First-principles data

AuSbTe2 (R3m, #160), -0.5% isotropic strain within the (0001) plane by DFT-PBE → volume 28 A^3/atom